Simulation summary

1. chalcopyrite-ordered InGaAs2: r2SCAN and r2SCAN+rVV10 static εr 14.8
2. CaBi2PdO6 in R3: r2SCAN static εr 40.8